Computed values

Within HSE06, a normal Si-Si bond close to the Si(001)/SiO2 interface in model 2 (site bonded to 2 O + 2 Si, 1.9 Å into Si from interface 1) (remark: one site in one model; this method missed its lab check) is found to have an isotropic hyperfine coupling constant A_iso of the 29Si nucleus with the most spin density, charge state +1 of -335.6 MHz.
Within HSE06, nitrogen vacancy near the Si4O5N2/Si(001) interface (site in the amorphous Si4O5N2 film, 3.4 Å off interface 1, CN = 3 (Si)) (remark: one site in one model; this method missed its lab check) is found to have an isotropic hyperfine coupling constant A_iso of the 29Si nucleus with the most spin density, charge state 0 of -600.9 MHz.
V_O defect in the interface region of a-Hf0.5Zr0.5O2 on a-SiO2 (0.3 Å from interface 1 in a-Hf0.5Zr0.5O2, coordinated by 1 Si and 1 Zr) was studied in HSE06 (remark: one site in one model; this method missed its lab check), where its isotropic hyperfine coupling constant A_iso of the 29Si nucleus with the most spin density, charge state +1 equals -705.0 MHz.
Within HSE06, a Si dangling bond (three Si back bonds) near the interface of Al2O3/SiO2/Si(001) (0.7 Å above the lower Si(001)/SiO2 interface, in the Si, interface 4) (remark: one site in one model; this method missed its lab check) is found to have an isotropic hyperfine coupling constant A_iso of the 29Si nucleus with the most spin density, charge state 0 of -278.7 MHz.
Within HSE06, an O vacancy near the interface of Hf0.5Zr0.5O2/SiO2 on Si(001) (2.3 Å into the amorphous SiO2 from interface 3, the second interface of SiO2 with Hf0.5Zr0.5O2, at a site bonded to 2 Si) (remark: one site in one model; this method missed its lab check) is found to have an isotropic hyperfine coupling constant A_iso of the 29Si nucleus with the most spin density, charge state +1 of -1106.3 MHz.
Within HSE06, H_i near the Si3N4/GaN interface, both polar faces of GaN (defect bound to 1 N at q = +1 and to 1 Si at q = -1, located in amorphous Si3N4 1.8 Å from interface 2 with N-polar (000-1) GaN) (remark: one site in one model; the H stays a proton, with its electrons on the stack's own atoms; this method missed its lab check) is found to have an isotropic hyperfine coupling constant A_iso of the 29Si nucleus with the most spin density, charge state 0 of -500.0 MHz.
near-interface V_N in a SiO2/Si3N4 stack (site in the amorphous Si3N4 film, 3.6 Å off interface 2, CN = 3 (Si)) was studied in HSE06 (remark: one site in one model; this method missed its lab check), where its isotropic hyperfine coupling constant A_iso of the 29Si nucleus with the most spin density, charge state 0 equals -867.1 MHz.
a Ge vacancy near the interface of pseudomorphic Si0.75Ge0.25 on Si(001) (4.9 Å into the Si0.75Ge0.25 from interface 1, at a site bonded to 1 Ge + 3 Si) was studied in HSE06 (remark: one site in one model; this method missed its lab check), where its isotropic hyperfine coupling constant A_iso of the 29Si nucleus with the most spin density, charge state -1 equals -384.7 MHz.
Within HSE06, near-interface V_O, monoclinic HfO2(001) on amorphous SiO2 (0.2 Å into the monoclinic HfO2 from interface 1, at a site bonded to 2 Hf + 1 Si) (remark: one site in one model; this method missed its lab check) is found to have an isotropic hyperfine coupling constant A_iso of the 29Si nucleus with the most spin density, charge state +1 of -966.5 MHz.
Within HSE06, an N vacancy with added 2 H near the interface of Si3N4 on Si(001) (0.1 Å on the silicon side of interface no. 1) (remark: one site in one model; this method missed its lab check) is found to have an isotropic hyperfine coupling constant A_iso of the 29Si nucleus with the most spin density, charge state 0 of -280.5 MHz.
a Si dangling bond back-bonded to two Si atoms and one O atom near the interface of the HfO2/nitrided SiO2/Si(001) stack (interface 1 (SiO2 on the upper Si(001) face), 0.4 Å into the Si) was studied in HSE06 (remark: one site in one model; this method missed its lab check), where its isotropic hyperfine coupling constant A_iso of the 29Si nucleus with the most spin density, charge state 0 equals -513.4 MHz.
Within HSE06, an N vacancy near the interface of Si3N4 on the polar faces of Al0.25Ga0.75N (3.7 Å into the amorphous Si3N4 from interface 2, the N face, (000-1), of Al0.25Ga0.75N against Si3N4, at a site bonded to 3 Si) (remark: one site in one model; this method missed its lab check) is found to have an isotropic hyperfine coupling constant A_iso of the 29Si nucleus with the most spin density, charge state +2 of -299.2 MHz.
an undercoordinated Si site (one dangling bond, three bonds to Si) occupied by N instead of Si near the interface between a film of Al2O3 and its Si(001) substrate (interface 1 (Al2O3 on the upper Si(001) face), 0.9 Å into the Si) was studied in HSE06 (remark: one site in one model; this method missed its lab check), where its isotropic hyperfine coupling constant A_iso of the 29Si nucleus with the most spin density, charge state -1 equals -267.0 MHz.
Within HSE06, V_O near the SiO2/4H-SiC(11-20) interface (site in the amorphous SiO2 film, 1.7 Å off interface 2, CN = 2 (Si)) (remark: one site in one model; this method missed its lab check) is found to have an isotropic hyperfine coupling constant A_iso of the 29Si nucleus with the most spin density, charge state -1 of -874.8 MHz.
Within HSE06, V_Si near the HfO2/Si(001) interface (4-fold Si-coordinated site in Si, 1.7 Å away from interface 1, where the upper Si(001) face meets HfO2) (remark: one site in one model; this method missed its lab check) is found to have an isotropic hyperfine coupling constant A_iso of the 29Si nucleus with the most spin density, charge state +1 of -325.2 MHz.
a Ga dangling bond (backed by three As) with Si in place of the Ga near the interface of Al2O3 on In0.5Ga0.5As(110) (In0.5Ga0.5As side of interface 2, the lower (110) face of In0.5Ga0.5As against Al2O3, 0.8 Å in) was studied in HSE06 (remark: one site in one model; this method missed its lab check), where its isotropic hyperfine coupling constant A_iso of the 29Si nucleus with the most spin density, charge state +1 equals -420.6 MHz.